| Formula | Symmetry | System | Functional | Computed electronic band gap [eV] | experiment |
|---|---|---|---|---|---|
| Co3Rh5 | R-3m | - | r2SCAN meta-GGA | 0.00 | - |
| Re3OsN | P63mc | - | r2SCAN meta-GGA | 0.00 | - |
| NaCdAs | P4/nmm, tetragonal | - | HSE06 hybrid DFT | 0.44 | - |
| InAlO3 | R3c, rhombohedral | - | HSE06 hybrid DFT | 4.22 | - |
| Ba2Sr4V3W3O18 | R-3 | - | r²SCANh | 1.09 | - |
| GaNbO3 | P21/c, monoclinic | - | r2SCAN meta-GGA | 0.50 | - |
| MnHf2TaN5 | Cm, monoclinic | - | r2SCAN meta-GGA | 0.63 | - |
| Mg3B6C8 | P21/c, monoclinic | - | HSE06 hybrid DFT | 1.35 | - |
| CsRb3Au4 | R-3m | - | HSE06 hybrid DFT | 2.58 | - |
| RbLi3TiS4 | P-43m, cubic | - | DD-r²SCANH with spin-orbit coupling | 5.35 | - |
| Cs2SnGeCl6 | R3m, rhombohedral | - | HSEsol | 2.37 | - |
| Tl2In2Se3 | P-62m, hexagonal | - | HSE06+D3 | 0.19 | - |
| guanajuatite (Bi2Se3) | - | - | an optimally tuned hybrid with spin-orbit coupling | 0.94 | Bi2Se3 (tetradymite, R-3m): band gap = 0.27 eV (298 K) |
| K2SnSi3O9 | R3, rhombohedral | - | an optimally tuned hybrid with spin-orbit coupling | 7.94 | - |
| FeCoAl4 | P4/mmm, tetragonal | treated as non-magnetic | r2SCAN meta-GGA | 0.00 | - |
| Rb8Sr6Lu6SnTe7O42 | P-1 | - | r2SCAN meta-GGA | 2.58 | - |